First-principles data

DFT-PBE gives rhombohedral DyPtAuIn [R-3m, #166] a ΔHf of -0.8 eV atom⁻¹.
DFT (r2SCAN) predicts that cubic LiPd2Sn [Fm-3m, #225] has a ΔHf of -0.6 eV atom⁻¹.
r2SCAN+rVV10 gives Ag2PO3 [P-31m] a ΔHf of -1.3 eV atom⁻¹.
DFT (r2SCAN) gives orthorhombic MoRe4Ni3 [Amm2, #38] a ΔHf of 0.0 eV atom⁻¹.
DFT-PBE predicts that cubic CsRb3F4 [Pm-3m, #221] has a ΔHf of -2.6 eV atom⁻¹.
r2SCAN+rVV10 gives triclinic WICl [P1, #1] (spin-restricted) a ΔHf of -0.6 eV atom⁻¹.
DFT (r2SCAN) gives tetragonal Ca2CoRu3B4 [P-4m2, #115] a ΔHf of -0.4 eV atom⁻¹.
DFT (r2SCAN) predicts that tetragonal EuWON2 [P4/mmm, #123] has a ΔHf of -1.6 eV atom⁻¹.
DFT (r2SCAN) gives rhombohedral LaTh2O4N [R3m, #160] a ΔHf of -3.5 eV atom⁻¹.
DFT (r2SCAN) gives SrHgF3 [I4/mmm] a ΔHf of -3.1 eV atom⁻¹.
DFT (r2SCAN) predicts that orthorhombic CsDyCdSe3 [Cmcm, #63] has a ΔHf of -1.6 eV atom⁻¹.
DFT (r2SCAN) gives monoclinic CsBiO2 [P21/c, #14] a ΔHf of -1.4 eV atom⁻¹.
DFT (r2SCAN) predicts that orthorhombic Cs2CrO2 [Cmcm, #63] has a ΔHf of -1.5 eV atom⁻¹.
r2SCAN+rVV10 predicts that tetragonal PdPtAg2Cd4 [P4/mmm, #123] has a ΔHf of -0.2 eV atom⁻¹.
DFT (r2SCAN) gives Rb2Sn2O3 [R-3m] a ΔHf of -1.6 eV atom⁻¹.
r2SCAN+U gives rhombohedral SrCoGe2O6 [R3, #146] a ΔHf of -2.1 eV atom⁻¹.
r2SCAN+U predicts that rhombohedral Li2MnTeO6 [R3, #146] has a ΔHf of -1.8 eV atom⁻¹.
r2SCAN+rVV10 gives MnRhPdIn [I-4m2] a ΔHf of -0.6 eV atom⁻¹.
r2SCAN+D4 gives triclinic NH2BrO4 [P1, #1] a ΔHf of -0.5 eV atom⁻¹.
r2SCAN+rVV10 gives Rb3Au3P2 [R-3m] a ΔHf of -0.6 eV atom⁻¹.
hybrid DFT (HSE06) predicts that rock-salt KF has a ΔHf of -2.8 eV atom⁻¹. In experiments on KF (Fm-3m), the formation enthalpy is -567.3 kJ/mol (298 K).
r2SCANh predicts that Tl3NbS4 [I-43m] has a ΔHf of -0.8 eV atom⁻¹.
DFT (r2SCAN) gives tetragonal RhIrPt [I4mm, #107] a ΔHf of 0.0 eV atom⁻¹.
DFT (r2SCAN) gives NaAgO2 [C2/c] a ΔHf of -0.8 eV atom⁻¹.